Calculated properties

Ni(OH)3 in C2 was studied in r²SCAN+U+rVV10, where its formation energy from the elements equals -1.02 eV/atom. When Ni(OH)3 (phase not stated) is measured, the formation enthalpy is -162.1 kcal/mol (298 K). ScNbS2 in R-3m (no spin) was studied in r2SCAN meta-GGA, where its formation energy from the elements equals -1.36 eV/atom.